{"compound": "gaseous YF3⁻", "system": "doublet, anion of: yttrium trifluoride", "method": "ωB97X-D3(BJ)", "Hirshfeld charge on Y [e]": 0.25, "Hirshfeld atomic charge of each F [e]": -0.42, "unpaired spin population on yttrium from Hirshfeld analysis": 0.97, "Hirshfeld spin population on each F atom": 0.01}
{"compound": "gaseous YMe2⁺", "system": "singlet, cation of: dimethylyttrium", "method": "ωB97X-D3(BJ)", "Hirshfeld charge on Y [e]": 1.33, "sum of Hirshfeld atomic charges within each CH3 ligand [e]": -0.17}
{"compound": "gaseous YH(OMe)2", "system": "name: hydridodimethoxoyttrium", "method": "ωB97X-D3(BJ)", "Hirshfeld charge on Y [e]": 0.92, "Hirshfeld charge on the terminal H atom bonded to the central Y [e]": -0.28, "charge on each OCH3 ligand (Hirshfeld) [e]": -0.32}